Simulation summary

* Sr2MgCuZn2 [Ibam]: DFT-r2SCAN volume-normalized absorption cross section of a small nanosphere in water (400–700 nm) 28 μm²/μm³, volume-normalized absorption cross section of a small nanosphere in water (700–1350 nm) 5.3 μm²/μm³
* ZrTaSn [P4/nmm]: DFT-r2SCAN volume-normalized absorption cross section of a small nanosphere in water (400–700 nm) 13 μm²/μm³, volume-normalized absorption cross section of a small nanosphere in water (700–1350 nm) 5.6 μm²/μm³
* PdN2Se [Cmcm]: r2SCAN+rVV10 volume-normalized absorption cross section of a small nanosphere in water (400–700 nm) 21 μm²/μm³, volume-normalized absorption cross section of a small nanosphere in water (700–1350 nm) 8.0 μm²/μm³
* LaPd2Al5 [Immm]: DFT-r2SCAN volume-normalized absorption cross section of a small nanosphere in water (400–700 nm) 14 μm²/μm³, volume-normalized absorption cross section of a small nanosphere in water (700–1350 nm) 6.0 μm²/μm³
* Ti4Al3 [P6/mmm]: DFT-r2SCAN volume-normalized absorption cross section of a small nanosphere in water (400–700 nm) 19 μm²/μm³, volume-normalized absorption cross section of a small nanosphere in water (700–1350 nm) 4.5 μm²/μm³
* Zr4NbC5 [I4/mmm]: DFT-r2SCAN volume-normalized absorption cross section of a small nanosphere in water (400–700 nm) 13 μm²/μm³, volume-normalized absorption cross section of a small nanosphere in water (700–1350 nm) 7.3 μm²/μm³
* Ti2RuS4 [C2/m]: DFT-r2SCAN volume-normalized absorption cross section of a small nanosphere in water (400–700 nm) 18 μm²/μm³, volume-normalized absorption cross section of a small nanosphere in water (700–1350 nm) 8.2 μm²/μm³
* SrMg2In2 [P4/nmm]: DFT-r2SCAN volume-normalized absorption cross section of a small nanosphere in water (400–700 nm) 17 μm²/μm³, volume-normalized absorption cross section of a small nanosphere in water (700–1350 nm) 6.9 μm²/μm³